C28H10F8Se4 [P21/c] (keeping the C28H10F8S4 lattice) was studied in rVV10 (remark: doubtful), where its m_e* equals 2.69 m_0. When Cu2SnTe3 (phase not stated) is measured, the formation enthalpy is -118.7 kJ/mol (298 K, EMF). Cu2SnTe3 [Cm] (Cm order) was studied in DFT-HSE06 (remark: doubtful: it includes the strain energy of another functional's geometry), where its ΔH_f equals -0.19 eV per atom.